DFT results

formula; system; method; remark; shortest O–Hf bond length [Å]; largest bond length d(O–Hf) [Å]; O–Hf bond length to the adsorbate [Å]
hydroxylated monoclinic HfO2 (-111) facet with 2.3 terminal OH and 2.3 μ-OH groups per nm²; "surface O atom (bonded to 3 Hf, and to Hf of the adsorbate; 1.2 Å below the adsorbate-free surface's top heavy atom) beside the adsorbed product of the step O-Hf(NEtMe)3* + O3 → O-Hf(NEtMe)2(NMeCHMe-OOOH)* (earlier: Hf(NEtMe)4 binds at O-H and loses NEtMe as HNEtMe), coverage = 0.76/nm2"; r2SCAN+rVV10; the product may have lower forms; 2.19; 2.31; 2.17